First-principles data

Within PET-MAD (a learned potential), a Σ13(320) grain boundary in Cu with S at both interstitial site 1 and the tight substitutional site, in a 2-fold supercell is found to have a GB segregation energy E_seg per defect of -0.508 eV and an excess volume ΔV/A of 0.890 Å.

Within DFT-r2SCAN, the Cu Σ13(510) GB (structure 2) with two vacancies (one at the loose site, one at the tight site) is found to have a GB segregation energy E_seg per defect of -1.07 eV, a γ_GB of 1.16 J/m^2, an excess volume ΔV/A of 0.273 Å and an area-specific resistance (ASR) of 0.1426 fΩ m².

a Σ = 3 (111) boundary in copper with C_Cu at the site of small free volume was studied in PET-MAD (a learned potential), where its GB segregation energy E_seg per defect equals 0.879 eV, its γ_GB equals 2.57 J/m^2 and its excess volume ΔV/A equals 0.973 Å.

Within PET-MAD (a learned potential), a (10-12) grain boundary in Ru with its roomy atom taken out and its tight atom taken out is found to have a GB segregation energy E_seg per defect of -2.26 eV, a γ_GB of 0.737 J/m^2 and an excess volume ΔV/A of 0.0836 Å.

Within PET-MAD (a learned potential), the Σ3 twist (110) molybdenum grain boundary with an impurity S atom occupying interstice 2 is found to have a GB segregation energy E_seg per defect of -0.000781 eV, a γ_GB of 0.651 J/m^2 and an excess volume ΔV/A of 0.627 Å.

Within PET-MAD (a learned potential), the H-segregated Σ5(310) GB of W (2-fold cell, interstitial position 1) is found to have a GB segregation energy E_seg per defect of -1.07 eV and an excess volume ΔV/A of 0.356 Å.

Within PET-MAD (a learned potential), the S/O co-doped Ru (20-23) grain boundary (S at interstitial position 1, O at both interstitial position 2 and the small-volume substitutional site) is found to have a GB segregation energy E_seg per defect of -1.35 eV, a γ_GB of -0.634 J/m^2 and an excess volume ΔV/A of 1.03 Å.

Within DFT-r2SCAN, a Ru (10-14) grain boundary with interstitial C at sites 1 and 2 and substitutional S at the tight site is found to have a GB segregation energy E_seg per defect of -1.46 eV, a γ_GB of -0.684 J/m^2 and an excess volume ΔV/A of 0.830 Å.